First-principles data

When a (010) film of MgTiAu4 intermetallic (about 9 Å thick ({001} on the underlying tetragonal axes)) is calculated with DFT-r2SCAN, the density of states N(E) averaged over approximately EF ± 0.2 eV is 0.774 states/eV per atom. When the (10-10) surface of MgYRh intermetallic (P-62m) (12.5 Å film) is calculated with DFT-HSE06, the density of states N(E) averaged over approximately EF ± 0.2 eV is 0.344 states/eV per atom. When a (110) film of SrTl (about 8 Å thick) is calculated with DFT-PBEsol, the density of states N(E) averaged over approximately EF ± 0.2 eV is 0.874 states/eV per atom. When the (100) surface of YMn2PN (Cmcm) (7.1 Å film) is calculated with SOGGA, the density of states N(E) averaged over approximately EF ± 0.2 eV is 0.814 states/eV per atom, the spin polarization ratio near the Fermi energy is 15.47 % and the largest atomic spin magnetic moment is 3.045 μB.